Q: What does HSE06 (partly with r2SCAN force constants) + T-matrix and Boltzmann transport give for Er on In's site in ZnInGaO4 (space group R3m) (ordered model, neutral, averaged over directions) (remark: the same calculation in r2SCAN missed its lab check; the real, disordered material conducts heat much less well)?
A: The lattice thermal conductivity at 300 K for a defect concentration of 1 × 10¹⁷ cm⁻³ is 25.4 W/(m·K), the lattice thermal conductivity (LTC) with 1 × 10^18 defects/cm^3 at T = 300 K is 25.3 W/(m·K), the κ_lat(300 K) at a defect concentration of 1×10¹⁹ cm⁻³ is 24.9 W/(m·K), the phonon thermal conductivity at 300 K and a defect density of 1 × 10²⁰ cm⁻³ is 22.6 W/(m·K) and the κph (T = 300 K, n_def = 1 × 10²¹ cm⁻³) is 16.2 W/(m·K).

Task: estimate the HSE06 (partly with r2SCAN force constants) + T-matrix and Boltzmann transport result for beryllium on the carbon site in 4H-SiC (4H crystal with 1E20 cm-3 defects of charge +4, Be shifted off the k-type C site as in a vacancy-interstitial complex, carrier-phonon scattering omitted, orientation-averaged) (remark: the same calculation in r2SCAN missed its lab check on dopants that give free carriers; the defect's scattering is probably a little low; from a small supercell, whose images affect the defect strongly).
Answer: lattice thermal conductivity at 300 K with defect scattering from force-constant changes only 197 W/(m·K)

Q: What does HSE06 (partly with r2SCAN force constants) + T-matrix and Boltzmann transport give for fluorine on the oxygen site in rutile GeO2 (N_defect = 1e20 cm^-3, charge state +1, free-carrier scattering omitted) (remark: the same calculation in r2SCAN missed its lab check on dopants that give free carriers; the defect's scattering is probably a little low)?
A: The κL (⊥ c, 300 K) is 39.9 W/(m·K) and the phonon thermal conductivity parallel to the c-axis at T = 300 K is 64.2 W/(m·K).

Task: estimate the HSE06 (partly with r2SCAN force constants) + T-matrix and Boltzmann transport result for Fe on Al's site in alpha-Al2O3 (space group R-3c) (charge +2, 3 unpaired electrons, no free-carrier scattering, averaged over directions) (remark: the same calculation in r2SCAN missed its lab check on dopants that give free carriers; the defect's scattering is probably a little low; leaves out scattering by the defect's spin or reorientation).
Answer: lattice thermal conductivity at 300 K for a defect concentration of 1 × 10¹⁷ cm⁻³ 37.3 W/(m·K), lattice thermal conductivity (LTC) with 1 × 10^18 defects/cm^3 at T = 300 K 37.3 W/(m·K), κ_lat(300 K) at a defect concentration of 1×10¹⁹ cm⁻³ 36.6 W/(m·K), phonon thermal conductivity at 300 K and a defect density of 1 × 10²⁰ cm⁻³ 31.9 W/(m·K) and κph (T = 300 K, n_def = 1 × 10²¹ cm⁻³) 19.5 W/(m·K)

Task: estimate the r2SCAN + T-matrix and Boltzmann transport result for molybdenum on a lattice site in diamond (C) (q = -1, 1 unpaired spin, defect density 1e20 cm⁻³, without phonon-carrier scattering) (remark: this method missed its lab check on dopants that give free carriers; leaves out scattering by the defect's spin or reorientation; rough, as its electronic state depends on the k-points; the force constants are rough).
Answer: lattice thermal conductivity κL at 300 K for a boundary mean free path of 20 nm 60.6 W/(m·K), lattice thermal conductivity κL at 300 K for a boundary mean free path of 100 nm 157 W/(m·K) and lattice thermal conductivity κL at 300 K for a boundary mean free path of 1000 nm 282 W/(m·K)

Task: estimate the r2SCAN + T-matrix and Boltzmann transport result for Ge on P's site in zinc-blende BP (space group F-43m) (charge -1, no free-carrier scattering, 1e20 defects/cm³) (remark: this method missed its lab check on dopants that give free carriers).
Answer: LTC at 300 K with the defect modelled solely by its mass difference ΔM 211 W/(m·K) and lattice thermal conductivity at 300 K with defect scattering from force-constant changes only 419 W/(m·K)

Task: estimate the r2SCAN + T-matrix and Boltzmann transport result for a nickel interstitial in GaAs (neutral defects at 1e20 cm⁻³) (remark: this method missed its lab check).
Answer: lattice thermal conductivity κL at 300 K for a boundary mean free path of 20 nm 5.41 W/(m·K), lattice thermal conductivity κL at 300 K for a boundary mean free path of 100 nm 10.1 W/(m·K) and lattice thermal conductivity κL at 300 K for a boundary mean free path of 1000 nm 17.1 W/(m·K)

Task: estimate the r2SCAN + T-matrix and Boltzmann transport result for germanium on the aluminum site in AlN (defect charge -1, conc. 1E20 cm-3, w/o free-carrier scattering, directional avg.) (remark: this method missed its lab check on dopants that give free carriers; the defect's scattering is probably a little low).
Answer: lattice thermal conductivity at 300 K with defect scattering from force-constant changes only 128 W/(m·K)